DFT results

1. Ag₂ClO₄SCN in No. 15, Cuᵢ: the study of a defect in DD-RSH-CAM (with r2SCAN's lattice and size correction) depth of the defect donor level below the conduction band edge (DD-RSH-CAM functional) 2.93 eV, acceptor charge transition level (CTL) of the defect above E_V in DD-RSH-CAM 3.20 eV, distance of the deepest charge transition level from the closer band edge, calculated with DD-RSH-CAM 2.86 eV
2. ZnMg₅O₆ in No. 12, Mg_Zn: the study of a defect in DD-RSH-CAM (on r2SCAN's structures) depth of the defect donor level below the conduction band edge (DD-RSH-CAM functional) 6.83 eV, distance of the deepest charge transition level from the closer band edge, calculated with DD-RSH-CAM 0.61 eV
3. CsSrCl₃ (cesium strontium chloride) in No. 62, V_Cs: the study of a defect in DD-RSH-CAM (with r2SCAN+rVV10's lattice and size correction) depth of the defect donor level below the conduction band edge (DD-RSH-CAM functional) 6.67 eV, acceptor charge transition level (CTL) of the defect above E_V in DD-RSH-CAM 2.39 eV, distance of the deepest charge transition level from the closer band edge, calculated with DD-RSH-CAM 2.39 eV
4. Al₂Zn₅S₈ in No. 119, Cuᵢ: a hydrogen-like model (on r2SCAN's band mass) (remark: a hydrogen-like estimate) depth of the defect donor level below the conduction band edge (DD-RSH-CAM functional) 0.05 eV
5. SnO in Pmn21, interstitial F: the study of a defect in DD-RSH-CAM (with r2SCAN+rVV10's lattice and size correction) depth of the defect donor level below the conduction band edge (DD-RSH-CAM functional) 1.49 eV, acceptor charge transition level (CTL) of the defect above E_V in DD-RSH-CAM 0.96 eV, distance of the deepest charge transition level from the closer band edge, calculated with DD-RSH-CAM 0.96 eV
6. Ga₄HgAs₄S in No. 160, Gaᵢ: a hydrogen-like model (on r2SCAN's band mass) (remark: a hydrogen-like estimate) depth of the defect donor level below the conduction band edge (DD-RSH-CAM functional) 0.00 eV
7. ordered GaAs₀.₈₇₅P₀.₁₂₅ in No. 216, Asᵢ: the study of a defect in DD-RSH-CAM (with r2SCAN's lattice and size correction) depth of the defect donor level below the conduction band edge (DD-RSH-CAM functional) 1.09 eV, acceptor charge transition level (CTL) of the defect above E_V in DD-RSH-CAM 1.09 eV, distance of the deepest charge transition level from the closer band edge, calculated with DD-RSH-CAM 0.54 eV
8. olivine dimagnesium silicate, Ga_Si: the study of a defect in DD-RSH-CAM (with r2SCAN's lattice and size correction) depth of the defect donor level below the conduction band edge (DD-RSH-CAM functional) 7.45 eV, acceptor charge transition level (CTL) of the defect above E_V in DD-RSH-CAM 3.20 eV, distance of the deepest charge transition level from the closer band edge, calculated with DD-RSH-CAM 3.20 eV
9. zincblende gallium(III) arsenide in No. 216, Alᵢ: a hydrogen-like model (on r2SCAN's band mass) (remark: a hydrogen-like estimate) depth of the defect donor level below the conduction band edge (DD-RSH-CAM functional) 0.01 eV
10. beta-indium(II) selenide, Na_In: the study of a defect in DD-RSH-CAM (with r2SCAN+rVV10's lattice and size correction) depth of the defect donor level below the conduction band edge (DD-RSH-CAM functional) 1.06 eV, acceptor charge transition level (CTL) of the defect above E_V in DD-RSH-CAM 1.24 eV, distance of the deepest charge transition level from the closer band edge, calculated with DD-RSH-CAM 0.49 eV
11. SnCdAg₂Se₃S in No. 8, Cd_Ag: a hydrogen-like model (on r2SCAN+rVV10's band mass) (remark: a hydrogen-like estimate) depth of the defect donor level below the conduction band edge (DD-RSH-CAM functional) 0.01 eV, distance of the deepest charge transition level from the closer band edge, calculated with DD-RSH-CAM 0.01 eV
12. ordered Sb₂Se₂.₆₂₅S₀.₃₇₅ in No. 2, Pᵢ: the study of a defect in DD-RSH-CAM (on r2SCAN+rVV10's structures) depth of the defect donor level below the conduction band edge (DD-RSH-CAM functional) 0.55 eV, acceptor charge transition level (CTL) of the defect above E_V in DD-RSH-CAM 0.88 eV
13. ordered InAs₀.₇₅P₀.₂₅ in No. 25, Li_In: the study of a defect in DD-RSH-CAM (with r2SCAN+rVV10's lattice and size correction) depth of the defect donor level below the conduction band edge (DD-RSH-CAM functional) 0.64 eV, acceptor charge transition level (CTL) of the defect above E_V in DD-RSH-CAM 0.06 eV
14. Ga₂ZnSiAs₄ in No. 121, Fᵢ: the study of a defect in DD-RSH-CAM (with r2SCAN's lattice and size correction) depth of the defect donor level below the conduction band edge (DD-RSH-CAM functional) 1.37 eV, acceptor charge transition level (CTL) of the defect above E_V in DD-RSH-CAM 0.45 eV, distance of the deepest charge transition level from the closer band edge, calculated with DD-RSH-CAM 0.45 eV
15. monoclinic monocalcium gallate, Zn_Ga: the study of a defect in DD-RSH-CAM (with r2SCAN's lattice and size correction) depth of the defect donor level below the conduction band edge (DD-RSH-CAM functional) 4.51 eV, acceptor charge transition level (CTL) of the defect above E_V in DD-RSH-CAM 3.02 eV, distance of the deepest charge transition level from the closer band edge, calculated with DD-RSH-CAM 3.02 eV
16. ordered GeSe₀.₈₇₅S₀.₁₂₅ in No. 2, Nᵢ: the study of a defect in DD-RSH-CAM (with r2SCAN+rVV10's lattice and size correction) depth of the defect donor level below the conduction band edge (DD-RSH-CAM functional) 1.14 eV, acceptor charge transition level (CTL) of the defect above E_V in DD-RSH-CAM 0.27 eV